DFT results

| Crystal | Space group | System | Functional | Remark | Substitution energy [eV] |
|---|---|---|---|---|---|
| hexagonal Sr2NiCuSb2 | P-6m2 | Al substituting for Ni, 1 out of 4 | vdW-DF2 | doubtful: it includes the strain energy of another functional's geometry | -0.2 |